Formula, Space group, System, Method, Remark, low-frequency dielectric constant
Rb5NaSOTe, P4mm, -, DFT (r2SCAN), -, 8
LiNOTi, Pmmn, -, DFT (r2SCAN), doubtful, 146
Br3ClH3I2Li3, Cm, -0.5% biaxial strain in the (001) plane, DFT (r2SCAN), -, 5
AlIrLiTa, F-43m, -, DFT (PBEsol), -, 33
Cl3GeNa, R3c, +2.25% biaxial strain in the (0001) plane, DFT (PBEsol), -, 7
ordered AlP0.4As0.6, I-4m2, at 1.5 GPa, DFT (r2SCAN), -, 10
BaCdSe4Ti, P4/nbm, -, DFT (PBEsol), -, 9
cubic O2Zn, -, "-4.5% biaxial strain in the (001) plane, other dimensions held", DFT (PBEsol), -, 9